Calculated properties

Within r²SCAN+rVV10, a free-standing (010) film of 4 cation layers cut from antipolar orthorhombic (Pbca) HfO2 (indexed on a 10.0 × 5.2 × 5.0 Å cell, bare) (remark: not checked against measurements; it may have no barrier to the lower form; only metastable; the k-mesh can miss a band edge) is found to have an ionisation energy I (mean of top and bottom faces) of 8.33 eV, an electron affinity averaged over both surfaces of 4.26 eV and a computed band-gap energy (counting any surface states) of 4.06 eV. gas-phase abstraction from RhCl(PF3)2 by atomic hydrogen to form Rh(PF3)2 and HCl was studied in ωB97M-V//ωB97X-D3(BJ), where its Eckart-barrier tunneling enhancement factor at the highest saddle point at 100 °C equals 1, its Eckart-barrier tunneling enhancement factor at the highest saddle point at 200 °C equals 1, its Eckart-barrier tunneling enhancement factor at the highest saddle point at 300 °C equals 1 and its Eckart-barrier tunneling enhancement factor at the highest saddle point at 400 °C equals 1.